Calculated properties

crystal; symmetry; case; method; remark; result
(100)-oriented HfF4 surface; -; reaction Hf* + F* + H2O(g) → Hf(OH)* + HF(g) at a top Hf atom (originally bonded to 6 F), 1.52 nm² surface cell; ωB97M-V//r2SCAN+rVV10; not checked against measurements; reaction energy of the ligand's uptake 0.18 eV
the transition state for diffusion of F into the W(100) surface; -; 1.2 F atoms/nm², between its most stable site up to 2.15 Å deep and that 2.15 to 4.3 Å deep; rev-vdW-DF2; -; "height of F above the clean surface's top atoms -3.30 Å; distance from F to the nearest W 1.99 Å; Bader charge of F -0.84 e"
diamond-cubic germanium; Fd-3m; pair made of interstitial O and interstitial F, at the measured lattice, charge +1, Cs symmetry, local vibrational mode: the 2nd highest of 4; RPBE; -; harmonic wavenumber (64-site cell, one k-point) 525 cm-1
oxygen vacancy with incorporated hydrogen near the interface between amorphous Al2O3 and the amorphous SiO2 beneath it; -; at a depth of 5.2 Å in amorphous Al2O3 from interface 1; HISS; "one site in one model; a metastable level in HSE06; the glass itself may hold the carrier; the same calculation in HSE06 missed its lab check"; transition level above valence band of amorphous Al2O3 (0/-1) 5.54 eV
N2 on CH2CHCH2-precovered Rh(111) (3.0 CH2CHCH2/nm²); -; surface cell area 1.01 nm²; rev-vdW-DF2; -; "net Bader charge on the adsorbate -0.25 e; work function change on adsorption 0.22 eV; highest harmonic wavenumber of the adsorbate 2109 cm-1"
hcp Ru (10-12)[1-210] symmetric tilt grain boundary containing Ga; -; solute concentration at the boundary of 1 atom/0.69 nm²; RPBE; only its sign in r2SCAN was checked against measurements; Rice-Wang change in the work of separation per solute atom (negative if embrittling) (solute left where the cleavage finds it) -0.58 eV
aqueous HF + H3O⁺ etch step on an oxidized Hf nitride surface (cluster Hf(OH)3-NH2, Hf-N bond broken); -; 1 M pre-complexed etchant, +3 explicit H2O, new metal-ligand bond forms first; r2SCAN-D4/SMD//B3LYP-D4; "this method missed its lab check; the change with temperature is unreliable; the metal has fewer neighbors than in many solids, so may react far more easily than its film; the metal may hold too few waters; ωB97M-V's barriers on metals are below measured ones"; log10 of the Eyring rate per bond in s⁻¹ (80 °C, 1 mol/L of preassociated etchant) 6.8
near-interface oxygen interstitial in a-HfO2/ML-WS2; -; 0.1 Å into the monolayer WS2 from interface 1, bonded to 1 S at charge 0, bonded to 1 H + 1 Hf at charge -2; r2SCAN+rVV10; "one site in one model; the defect moves or rebonds away from this site; the same calculation in HSE06 missed its lab check"; effective correlation energy U (charge -1) -1.70 eV
amorphous Ga2O3; -; O atom (bonded to 3 Ga at 1.84 to 1.94 Å) (the 3rd highest in coupling of 3 such), quenched, defect-free, sample ID 7; HSE06 on r2SCAN geometries; "such values missed their lab check; a learned potential made the glass"; quadrupole coupling C_Q of ¹⁷O 4.57 MHz
ferroelectric orthorhombic hafnium(IV) oxide; -; pair made of interstitial H and substitutional Y on the Hf site, charge -2, C1 symmetry, local vibrational mode: the 2nd highest of 3; r2SCAN; -; "harmonic wavenumber 1241 cm-1; harmonic wavenumber (96-site cell, one k-point) 1260 cm-1; harmonic wavenumber (D in place of the defect's H) 904 cm-1"
amorphous Ga-Zn mixed oxide with a molar Ga-to-Zn ratio of 1:5; -; "O atom (bonded to 1 Ga and 2 Zn; 2.96 Å from the defect) at interstitial H (charge +1; as a hydroxyl; nearest metals Zn at 2.3 Å, Zn at 2.4 Å, Zn at 2.4 Å, Ga at 2.6 Å and Zn at 3.1 Å)"; LAK on r2SCAN geometries; "such values missed their lab check; a learned potential made the glass; includes a lasting rearrangement of the glass"; quadrupole coupling C_Q of ¹⁷O 4.36 MHz
gaseous CoF(iPr-amd); -; name: (N,N'-diisopropylacetamidinato)fluorocobalt; binary-encounter-Bethe (BEB) theory on G0W0 levels//ωB97X-D3(BJ); not checked against measurements; "total electron-impact ionization cross section at 70 eV 30.1 Å²; total electron-impact ionization cross section at 100 eV 30.1 Å²; total electron-impact ionization cross section at 200 eV 25.1 Å²; total electron-impact ionization cross section at 500 eV 15.4 Å²; total electron-impact ionization cross section at 1000 eV 9.51 Å²"
amorphous In-Zn oxide (In:Zn = 5:1); -; "In atom (with a share of the trapped electrons; neighbours O at 2.16, 2.26, 2.28 and 2.29 Å; nearest metal In at 2.86 Å; 1.73 Å from the defect) at an O vacancy with one H 2.1 Å away (charge -1; as H on metal; the missing O was bonded to 3 In; the metals nearest to the vacant site are In at 1.7 Å, In at 1.8 Å, In at 2.2 Å, In at 3.6 Å and In at 3.9 Å)"; r2SCAN ΔSCF; "not checked against measurements; a learned potential made the glass; the structure isn't a minimum in HSE06; metals trap two of the electrons, and in HSE06 such forms are almost never as stable as charge +1; without the cell's charged background, about 0.2 eV higher per unit of positive charge"; core-level In 3d binding-energy shift (relative to its element's mean in the defect-free film) 0.09 eV
a single H adatom on bare NiAl(110); -; -; r2SCAN+rVV10; -; "distance to the nearest Ni atom (at its lowest site) 1.68 Å; height above the clean surface's outermost atom (at its lowest site) 0.79 Å; Bader charge (at its lowest site) -0.45 e; magnitude of its Hirshfeld spin moment (at its lowest site) 0.00 μB"
reaction Mo(PhEt)2* → Mo(cyclo[C(CHCH3)CHCHCHCHCH])(PhEt)* + H* on Mo(321) precovered with 9.0 NH per nm²; -; 1.67 nm² cell, PhEt: ethylbenzene; harmonic transition-state theory on optB88-vdW//rev-vdW-DF2; "the same calculation in rev-vdW-DF2 missed its lab check on clean surfaces' barriers; the layer rearranges into a higher form than its reference, and a lower one may exist; the search may have missed a lower arrangement of the layer; may be too fast, as any rise to the separated fragments isn't counted"; "log10 of the forward rate constant in s⁻¹ (200 °C) -4.7; log10 of the forward rate constant in s⁻¹ (300 °C) -1.9; log10 of the forward rate constant in s⁻¹ (400 °C) 0.1; log10 of the reaction probability per collision from the gas (300 °C, if the layer doesn't block it) -12.4"
amorphous SiO2 surface bearing 4.1 OH per square nanometre; -; "etch step (*O)SiF3 + HF(g) + NH3(g) → *OH + NH3(g) + SiF4(g) (HF breaking the last Si-O back bond, with NH3 as the proton's relay; once the site has reacted with 2 HF), Si site with initial d(Si–F) = 1.57, 1.57, 1.57 Å and d(Si–O) = 1.59 Å, 1.45 nm² supercell"; rev-vdW-DF2//r2SCAN+rVV10; "not checked against measurements; a structure isn't fully relaxed; one patch of a glass that a learned potential made; one site of one small amorphous model; the surface is metastable, as it has a lower form"; "reaction energy (from the separated reactants to the separated products) -0.07 eV; reaction energy (from the separated reactants to the separated products, at the best site found) -0.11 eV; reaction energy (from the separated reactants to the adsorbed products, before desorption) -0.89 eV"